{"compound": "SrMgHf2O6", "space_group": "I-42m, #121", "method": "PBEsol", "remark": "doubtful: the cell and its end members may not have kept one structure", "mixing energy relative to SrHfO3 and MgHfO3 in the I4/mcm structure [meV per atom]": -23.55}